Simulation summary

An O atom (bonded to 2 In and 1 Ga at 1.84 to 2.12 Å) in amorphous InGaZnO4 (defect-free, quenched sample 6) was studied in r2SCAN (remark: such values missed their lab check; a learned potential made the glass), where its ¹⁷O quadrupolar coupling constant C_Q equals 4.23 MHz and its electric field gradient asymmetry parameter equals 0.24.